{"formula": "elementary step CCHCHCC* + * → CCHCHC* + C* on Rh(100)", "xc": "harmonic transition-state theory on RPBE//rev-vdW-DF2", "log10 k_fwd (s⁻¹) at 200 °C": 2.1, "log10 k_fwd (s⁻¹) at 300 °C": 3.9, "log10 k_fwd (s⁻¹) at 400 °C": 5.1, "log10 of the site-normalized backward rate constant in s⁻¹ at unit coverages, 300 °C": -3.5}
{"formula": "the reaction CO* → C* + O* on Mo(110) precovered with 6.2 I per nm²", "case": "1.12 nm² cell", "xc": "harmonic transition-state theory on r²SCAN+rVV10//rev-vdW-DF2", "remark": "the same calculation in rev-vdW-DF2 missed its lab check on clean surfaces' barriers; the barrier may be too high, as the path starts above the reactants' lowest state", "log10 k_fwd (s⁻¹) at 200 °C": -0.7, "log10 k_fwd (s⁻¹) at 300 °C": 1.5, "log10 k_fwd (s⁻¹) at 400 °C": 3.1, "log10 of the site-normalized backward rate constant in s⁻¹ at unit coverages, 300 °C": -10.8}